{"compound": "CoCuTi2", "space_group": "Imm2", "method": "r²SCAN", "incompressibility [GPa]": 156}
{"compound": "MgLu2SiO6", "space_group": "R-3", "method": "r²SCAN", "remark": "doubtful: two programs disagree under PBEsol", "static dielectric constant κ": 26.1}
{"compound": "Sr2NbO4", "space_group": "I4/mmm", "system": "constrained to the Ba2NbO4 lattice", "method": "HSE", "density of states within about 0.2 eV of the Fermi energy [states/eV per atom]": 0.343}
{"compound": "Hf2SnPtSe8", "space_group": "P3m1", "method": "rVV10", "E_form [eV atom⁻¹]": -0.80}